First-principles data

| crystal | space group | system | theory | remark | net magnetic moment [μB/atom] | measured |
|---|---|---|---|---|---|---|
| MnS₂ | R3̄m, #166 | +1.2% equibiaxial strain in (0001) | N12 | - | 0.99 | - |
| MgZn5Y4Mn2 | I4mm | - | HSE06 hybrid DFT | - | 0.66 | - |
| VN2F4 | P-1 | - | HSE06+D3(BJ) | - | 0.14 | - |
| CoMn₃B₂ | Fmm2, #42 | at the lattice parameters of PdMn₃B₂ | HSE06 hybrid DFT | - | 2.00 | - |
| Ba₂FeCd | R3m, #160 | - | DFT (PBEsol) | - | 0.00 | - |
| CrB-type YCo | Cmcm, #63 | - | HSE06 hybrid DFT | - | 0.31 | YCo (amorphous): saturation moment per atom 0.3 μB (film, 4.2 K) |
| SrVO₂ | C2/m, #12 | - | vdW-DF-C09 | - | 0.00 | - |
| CoPdCu2In | P3m1 | on the lattice of CoPdAu2In | DFT-LDA | - | 0.38 | - |
| wolframite-type NiMoO₄ | - | uniaxial strain ∥ [100]: -2.4% | r²SCAN+rVV10 | not the ground state | 0.33 | - |
| Ca₂Pd₂CoNiP₄ | C222, #21 | - | r²SCAN+rVV10 | - | 0.15 | - |
| TiNi₃ | Pm3̄m, #221 | at the lattice parameters of TiIr₃ | DFT-LDA | - | 0.00 | - |
| ScFeCo2C | P4/mmm | - | r2SCAN meta-GGA | - | 0.39 | - |